Calculated properties

| formula | space group | system | method | remark | surface energy γ [J/m2] | experimental value |
|---|---|---|---|---|---|---|
| AgBiPI(11-20) surface | R3m | 4.1 Å thick | PBEsol | - | 0.32 | - |
| MgAl5(0 1 0) surface | C2/m | 5.8 Å thick | MEAM (force field) | - | 0.83 | - |
| Ti2Ag(0 0 1) surface | I4/mmm | 17.8 Å thick | LDA | - | 3.04 | - |
| ordered Ga0.6Al0.4P0.6As0.4(11-20) surface | R3m | 7.8 Å thick | LDA | - | 0.92 | - |
| Pb3SeTe2(11-20) surface | P-3m1 | 6.8 Å thick | PBE | - | 0.43 | - |
| Hf2RuNi | Fm-3m | (110) surface, 11.4 Å film | SevenNet-l3i5 (machine-learned potential) | - | 1.15 | - |
| ordered InP0.6Sb0.4(11-20) surface | R3m | 4.3 Å thick | PET-OMAD-S (machine-learned potential) | - | 0.44 | - |
| TiMoN2(10-10) surface | P-3m1 | 5.0 Å thick | PBE | - | 1.77 | - |
| orthorhombic FeTe2(0 1 0) surface | - | 9.2 Å thick | PET-MAD-S 1.6 (machine-learned potential) | - | 0.83 | - |
| Ag2ZnSnO4(0 1 0) surface | C2/m | 4.8 Å thick | PBE | - | 0.88 | - |
| AgAuSn(1 0 0) surface | I4mm | 9.2 Å thick | revPBE | doubtful: it includes the strain energy of another functional's geometry | 0.64 | - |
| CuPt-ordered In0.5Al0.5P(11-20) surface | - | 6.1 Å thick | PBE | - | 0.74 | - |
| Hf2CN | R-3m | (11-20) surface, 9.7 Å film | PET-OMat-S (machine-learned potential) | - | 2.94 | - |
| beta-Si3N4(0001) surface | - | 5.9 Å thick | MS2 | doubtful: it includes the strain energy of another functional's geometry | 2.85 | Si3N4 (phase not stated): mean surface energy = 1.8 J/m² (clean powder) |
| ordered Ga0.5Al0.5Sb(0 1 0) surface | Cm | 11.0 Å thick | MACE-MPA-0 (machine-learned potential) | - | 0.25 | - |
| ordered In0.5Al0.5P0.5As0.5(11-20) surface | R3m | 4.1 Å thick | PET-OMat-S (machine-learned potential) | - | 0.52 | - |